We ran r²SCAN+D3(BJ) on C₁₀H₈Cl₂AgI₂N₂ (P1̄, #2) and found that its density is 2.858 g/cm3, its mean NN distance is 1.365 Å, its unit-cell parameter a is 4.035 Å, its length of lattice vector b is 8.426 Å, its unit-cell parameter c is 10.22 Å and its average distance from the Ag site to its 2 nearest neighbors is 2.186 Å.

When Ag₂InH₅ (Cmcm, #63) is calculated with DFT (PBEsol), the density is 6.063 g/cm3, the mean NN distance is 1.854 Å, the unit-cell parameter a is 3.248 Å, the length of lattice vector b is 9.994 Å, the unit-cell parameter c is 11.33 Å and the average H-site bond length (first coordination sphere) is 1.937 Å.

We ran r2SCAN meta-GGA on Mg₅FeNi₂O₈ (P4/mmm, #123) (remark: not the ground state) and found that its density is 4.687 g/cm3, its mean NN distance is 2.079 Å, its unit-cell parameter a is 4.232 Å, its unit-cell parameter c is 8.362 Å and its average distance from the Fe site to its 6 nearest neighbors is 2.105 Å.

We ran HSE06 hybrid DFT on K₂Cu₂TiSe₄ (C222, #21) and found that its density is 4.196 g/cm3, its mean NN distance is 2.644 Å, its unit-cell parameter a is 5.798 Å, its unit-cell parameter c is 5.790 Å and its average distance from the Cu site to its 4 nearest neighbors is 2.470 Å.

When RuNiAl2 (P4/mmm) is calculated with r2SCAN meta-GGA, the density is 7.049 g/cm3, the mean NN distance is 2.539 Å, the unit-cell parameter a is 2.977 Å, the unit-cell parameter c is 5.679 Å and the average distance from the Ru site to its 8 nearest neighbors is 2.538 Å.

When SrVS₃ (Cmc2₁, #36) is calculated with DFT (PBEsol), the density is 3.967 g/cm3, the mean NN distance is 2.430 Å, the unit-cell parameter a is 6.506 Å, the length of lattice vector b is 11.09 Å, the unit-cell parameter c is 5.448 Å and the average distance from the Sr site to its 12 nearest neighbors is 3.254 Å.

We ran r²SCAN+D3(BJ) on CuSn₃O₄ (I4mm, #107) (remark: not the ground state) and found that its density is 5.979 g/cm3, its mean NN distance is 2.040 Å, its unit-cell parameter a is 5.349 Å, its unit-cell parameter c is 9.389 Å and its average distance from the Cu site to its 4 nearest neighbors is 1.936 Å.

When LaFeO₃ (Imma, #74) is calculated with r2SCAN meta-GGA, the density is 6.596 g/cm3, the mean NN distance is 2.082 Å, the unit-cell parameter a is 5.538 Å, the length of lattice vector b is 7.872 Å, the unit-cell parameter c is 5.608 Å and the closest interatomic contact involving iron is 2.006 Å. Measurements on LaFeO3 (orthorhombic perovskite, Pbnm, Pnma) find a density of 6.705 g/cm³ (powder, XRD Rietveld refinement).

We ran rev-vdW-DF2 on SnS (Imm2) and found that its density is 4.695 g/cm3, its mean NN distance is 2.610 Å, its unit-cell parameter a is 4.087 Å, its length of lattice vector b is 12.68 Å, its unit-cell parameter c is 4.117 Å and its average distance from the Sn site to its 3 nearest neighbors is 2.753 Å. In the lab, SnS (herzenbergite, Pnma) shows a density of 5.22 g/cm³.

We ran r2SCAN meta-GGA on W₄Nb₅ (P3̄m1, #164) and found that its density is 13.07 g/cm3, its mean NN distance is 2.748 Å, its unit-cell parameter a is 4.587 Å, its unit-cell parameter c is 8.362 Å and its average distance from the W site to its 8 nearest neighbors is 2.793 Å.

When EuZn (Pnma) is calculated with DFT (PBEsol), the density is 7.016 g/cm3, the mean NN distance is 2.860 Å, the unit-cell parameter a is 7.773 Å, the length of lattice vector b is 4.530 Å, the unit-cell parameter c is 5.844 Å and the average distance from the Zn site to its 9 nearest neighbors is 3.050 Å.

When Al4P3As (R3m) is calculated with r2SCAN meta-GGA, the density is 2.711 g/cm3, the mean NN distance is 2.381 Å, the unit-cell parameter a is 3.908 Å, the unit-cell parameter c is 38.30 Å and the average distance from the Al site to its 4 nearest neighbors is 2.394 Å.

When Cs₂SeI₆ (Fm3̄m, #225) is calculated with r2SCAN meta-GGA, the density is 4.621 g/cm3, the mean NN distance is 3.121 Å, the unit-cell parameter a is 11.67 Å and the average distance from the Se site to its 6 nearest neighbors is 2.834 Å.

We ran r²SCAN+rVV10 on Ti₃Te₄ (R3̄m, #166) and found that its density is 5.991 g/cm3, its mean NN distance is 2.720 Å, its unit-cell parameter a is 3.717 Å, its unit-cell parameter c is 45.46 Å and its average distance from the Ti site to its 6 nearest neighbors is 2.820 Å.

We ran r2SCAN meta-GGA on TiNiCuAl (P3̄m1, #164) and found that its density is 6.079 g/cm3, its mean NN distance is 2.435 Å, its unit-cell parameter a is 4.051 Å, its unit-cell parameter c is 7.578 Å and its average distance from the Ti site to its 14 nearest neighbors is 2.789 Å.

We ran DFT (PBEsol) on BaHg₄Sb₂ (C2/m, #12) and found that its density is 10.14 g/cm3, its mean NN distance is 2.957 Å, its unit-cell parameter a is 11.80 Å, its length of lattice vector b is 5.568 Å, its unit-cell parameter c is 7.281 Å and its ∠(a, c) of the conventional cell is 125.9 degrees.

We ran r2SCAN meta-GGA on Si₃CS₈ (C2, #5) and found that its density is 1.995 g/cm3, its mean NN distance is 2.008 Å, its unit-cell parameter a is 8.062 Å, its length of lattice vector b is 14.07 Å, its unit-cell parameter c is 5.547 Å and its ∠(a, c) of the conventional cell is 111.1 degrees.

We ran r²SCAN+D3(BJ) on TaNbReS₆ (Cm, #8) and found that its density is 6.267 g/cm3, its mean NN distance is 2.404 Å, its unit-cell parameter a is 12.38 Å, its length of lattice vector b is 3.326 Å, its unit-cell parameter c is 9.699 Å and its ∠(a, c) of the conventional cell is 120.0 degrees.

We ran r2SCAN meta-GGA on Ca₂PbBiO₆ (R3, #146) and found that its density is 6.702 g/cm3, its mean NN distance is 2.205 Å, its unit-cell parameter a is 5.815 Å, its unit-cell parameter c is 15.03 Å and its average distance from the Pb site to its 6 nearest neighbors is 2.222 Å.

When Rb2MgZn2S4 (C2/m) is calculated with DFT (PBEsol), the density is 3.677 g/cm3, the mean NN distance is 2.563 Å, the unit-cell parameter a is 14.94 Å, the length of lattice vector b is 3.826 Å, the unit-cell parameter c is 7.539 Å and the ∠(a, c) of the conventional cell is 107.8 degrees.

We ran HSE06 hybrid DFT on K₂PbF₂I₄ (I4/mmm, #139) and found that its density is 4.157 g/cm3, its mean NN distance is 2.838 Å, its unit-cell parameter a is 8.251 Å, its unit-cell parameter c is 9.751 Å and its average distance from the K site to its 12 nearest neighbors is 3.914 Å.

When ScInSe₃ (P2/m, #10) is calculated with HSE06 hybrid DFT, the density is 4.149 g/cm3, the mean NN distance is 2.524 Å, the unit-cell parameter a is 6.023 Å, the length of lattice vector b is 4.185 Å, the unit-cell parameter c is 12.60 Å and the ∠(a, c) of the conventional cell is 91.35 degrees.

We ran DFT (PBEsol) on LuY2Fe9 (R-3m) and found that its density is 8.430 g/cm3, its mean NN distance is 2.511 Å, its unit-cell parameter a is 4.951 Å, its unit-cell parameter c is 23.81 Å and its average distance from the Lu site to its 20 nearest neighbors is 3.073 Å.

When ZnHg₄Se₂Te₃ (C2/m, #12) is calculated with DFT (PBEsol), the density is 9.481 g/cm3, the mean NN distance is 2.812 Å, the unit-cell parameter a is 13.61 Å, the length of lattice vector b is 4.108 Å, the unit-cell parameter c is 10.14 Å and the ∠(a, c) of the conventional cell is 119.5 degrees.

We ran r2SCAN meta-GGA on WMo₂IrO₈ (P2/m, #10) and found that its density is 8.678 g/cm3, its mean NN distance is 1.949 Å, its unit-cell parameter a is 4.842 Å, its length of lattice vector b is 2.842 Å, its unit-cell parameter c is 9.675 Å and its ∠(a, c) of the conventional cell is 90.23 degrees.

When Cs₂Mg₂Zn₆As₃P₃ (Fmm2, #42) (Fmm2 order with 57% unlike pairs) is calculated with HSE06 hybrid DFT, the density is 4.537 g/cm3, the mean NN distance is 2.651 Å, the unit-cell parameter a is 8.316 Å, the length of lattice vector b is 8.500 Å and the unit-cell parameter c is 21.21 Å.

We ran HSE06 hybrid DFT on argyrodite Li₆PSe₅Cl and found that its density is 2.691 g/cm3, its mean NN distance is 2.444 Å, its unit-cell parameter a is 10.75 Å and its average Se-site bond length (first coordination sphere) is 2.334 Å.

When B2 LiCl is calculated with DFT (PBEsol), the density is 2.095 g/cm3, the mean NN distance is 2.795 Å, the unit-cell parameter a is 3.227 Å and the closest interatomic contact involving lithium is 2.795 Å. Experimentally, LiCl (Fm-3m) has a density of 2.068 g/cm³ (single crystal, 295 K).

We ran rev-vdW-DF2 on Al2Ga2SSe5 (Cm) and found that its density is 4.619 g/cm3, its mean NN distance is 2.419 Å, its unit-cell parameter a is 19.68 Å, its length of lattice vector b is 3.677 Å, its unit-cell parameter c is 6.525 Å and its ∠(a, c) of the conventional cell is 109.1 degrees.

We ran DFT (PBEsol) on Sn₄Hg₂S₃Te₃ (Pm, #6) and found that its density is 6.555 g/cm3, its mean NN distance is 2.701 Å, its unit-cell parameter a is 7.489 Å, its length of lattice vector b is 4.332 Å, its unit-cell parameter c is 10.86 Å and its ∠(a, c) of the conventional cell is 103.0 degrees.

When Pd₂Au₂In₃Sn (Pmm2, #25) is calculated with DFT (PBEsol), the density is 11.49 g/cm3, the mean NN distance is 2.766 Å, the unit-cell parameter a is 3.393 Å, the length of lattice vector b is 4.306 Å, the unit-cell parameter c is 10.58 Å and the average distance from the Pd site to its 9 nearest neighbors is 2.813 Å.

We ran DFT (PBEsol) on Pb₂MgSnSe₂S₂ (Pm, #6) and found that its density is 6.608 g/cm3, its mean NN distance is 2.818 Å, its unit-cell parameter a is 7.170 Å, its length of lattice vector b is 4.097 Å, its unit-cell parameter c is 20.01 Å and its ∠(a, c) of the conventional cell is 90.45 degrees.